DFT results

At the PBEsol level, the Sb(i) (q = 0) defect in In4PSb3 (space group #160) (periodic cell with 32 atoms) (remark: doubtful: a label or description may not fit the structure that was computed) shows a density of states within about 0.4 eV of the Fermi level of 0.128 states/eV per atom.
At the r2SCAN level, Ti4V2C3N3 (space group #156) shows a density of states within about 0.4 eV of the Fermi level of 0.429 states/eV per atom.
According to optB88-vdW, the Ni(Zn) (q = 0) defect (next to 10 Zn) in YNiZn11 (space group #2) (periodic cell with 26 atoms) has a density of states within about 0.4 eV of the Fermi level of 0.414 states/eV per atom.
At the PBEsol level, the Zn(Nb) defect (7-fold site) in Nb5Se4 (space group #87) (1 out of 15) shows a density of states within about 0.4 eV of the Fermi level of 0.487 states/eV per atom.
According to PBEsol, TaNbInC (space group #187) has a density of states within about 0.4 eV of the Fermi level of 0.415 states/eV per atom.
According to r2SCAN, the W(Mo) defect in TiMoN2 (space group #194) (1 out of 8) has a density of states within about 0.4 eV of the Fermi level of 0.407 states/eV per atom.
At the r2SCAN level, the Ta(V) defect (site 1 of 3) in TiV3O8 (space group #1) (1 out of 9) shows a density of states within about 0.4 eV of the Fermi level of 0.203 states/eV per atom, a spin polarisation near the Fermi level of 99.86 %, a net spin moment of the cell of 9 μB and a largest spin moment on one atom of 1.134 μB.
At the r2SCAN level, the V(Cu) (q = 0) defect (site 1 of 3) in ZrCu7Al5 (space group #5) (periodic cell with 26 atoms) shows a density of states within about 0.4 eV of the Fermi level of 0.315 states/eV per atom.
At the PBEsol level, V4Au2CN (space group P-3m1) shows a density of states within about 0.4 eV of the Fermi level of 0.656 states/eV per atom.
At the r2SCAN level, the Te(Se) defect (next to 1 Nb and 2 Zr) in a sheet of Zr2NbSe6 (1 out of 18) shows a density of states within about 0.4 eV of the Fermi level of 0.433 states/eV per atom.
At the PBEsol level, the Hf(W) defect (site 2 of 3) in Ta2NbW3C6 (space group #8) (1 out of 6) shows a density of states within about 0.4 eV of the Fermi level of 0.548 states/eV per atom.
At the r2SCAN level, the Ga(Si) (q = 0) defect (3-fold site) in Y3GaSi3 (space group #44) (periodic cell with 35 atoms) shows a density of states within about 0.4 eV of the Fermi level of 0.430 states/eV per atom.
According to PBEsol, the Mg(Ir) defect in A15 Cr3Ir (25% Mg doping) has a density of states within about 0.4 eV of the Fermi level of 1.180 states/eV per atom.
According to r2SCAN, the V(U) (q = 0) defect in UAsTe (space group #129) (periodic cell with 24 atoms) has a density of states within about 0.4 eV of the Fermi level of 0.764 states/eV per atom, a spin polarisation near the Fermi level of 71.02 %, a net spin moment of the cell of 14.74 μB and a largest spin moment on one atom of 2.203 μB.
At the rev-vdW-DF2 level, a neutral Al vacancy in YTaAl (space group P4/nmm) (24-atom cell) shows a density of states within about 0.4 eV of the Fermi level of 0.995 states/eV per atom.
At the PBEsol level, a neutral Nb vacancy (site 6 of 7) in Nb13W3 (space group Amm2) (32-atom cell) shows a density of states within about 0.4 eV of the Fermi level of 1.102 states/eV per atom.
According to BEEF-vdW, the Pt(Cu) defect (4-fold site) in Ba2MgCu3Sb4 (space group #21) (1 out of 9) has a density of states within about 0.4 eV of the Fermi level of 0.250 states/eV per atom.
According to vdW-DF, Hf2Pd (space group #227) has a density of states within about 0.4 eV of the Fermi level of 1.110 states/eV per atom.
According to OFR2, substitutional Br on the As site (6-fold site) in tungsten diarsenide (space group C2/m) (with 4.17% bromine) has a density of states within about 0.4 eV of the Fermi level of 0.461 states/eV per atom.
At the PBEsol level, a neutral Pt-on-Cu antisite (next to 3 Al, 6 Cu and 3 Pt) in PtCu3Al (space group R3m) (35-atom cell) shows a density of states within about 0.4 eV of the Fermi level of 0.393 states/eV per atom.
According to HSE06, the V(Tl) (q = 0) defect (site 2 of 2) in FrTl2In (space group #11) (periodic cell with 32 atoms) has a density of states within about 0.4 eV of the Fermi level of 0.400 states/eV per atom.
According to SOGGA, the As(Ge) defect in HfTi9Ge6 (space group #149) (1 out of 12) has a density of states within about 0.4 eV of the Fermi level of 0.785 states/eV per atom.
At the r2SCAN level, the As(Mo) defect in A15 Mo3Ge (1 out of 24) shows a density of states within about 0.4 eV of the Fermi level of 0.499 states/eV per atom.
According to PBEsol, Ba5Ag3 (space group Fmmm) has a density of states within about 0.4 eV of the Fermi level of 0.992 states/eV per atom.
At the BLYP level, the Y(Sn) (q = 0) defect (site 2 of 2) in Y8Sn5Bi (space group #82) (periodic cell with 28 atoms) shows a density of states within about 0.4 eV of the Fermi level of 0.809 states/eV per atom.
According to vdW-DF2, CaNbSn (space group #139) has a density of states within about 0.4 eV of the Fermi level of 0.650 states/eV per atom.
According to HSE06, the Ag(Pd) (q = 0) defect (site 1 of 3) in Pd3AgSe6 (space group #146) (periodic cell with 40 atoms) (remark: doubtful) has a density of states within about 0.4 eV of the Fermi level of 0.347 states/eV per atom.
At the r2SCAN level, a neutral Al vacancy (14-fold site) in YbCu4Al8 (space group Immm) (26-atom cell) (remark: doubtful) shows a density of states within about 0.4 eV of the Fermi level of 0.767 states/eV per atom.
According to r²SCAN+SOC, the V(Sr) (q = 0) defect (14-fold site) in Ba2Sr3In5Sn (space group #187) (periodic cell with 33 atoms) has a density of states within about 0.4 eV of the Fermi level of 0.399 states/eV per atom.
At the PBEsol level, the Nb(Zr) defect (18-fold site) in Zr2Co12P7 (space group #174) (1 out of 4) shows a density of states within about 0.4 eV of the Fermi level of 0.779 states/eV per atom, a spin polarisation near the Fermi level of -16.57 %, a net spin moment of the cell of 8.85 μB and a largest spin moment on one atom of 0.662 μB.
At the r²SCAN+rVV10 level, the Zr(Ti) defect in TiCu2 (space group #191) (1 out of 9) shows a density of states within about 0.4 eV of the Fermi level of 0.646 states/eV per atom.
According to r2SCAN, the Ge(Pb) defect in Ti6Pb2O (space group #164) (1 out of 6) has a density of states within about 0.4 eV of the Fermi level of 0.907 states/eV per atom.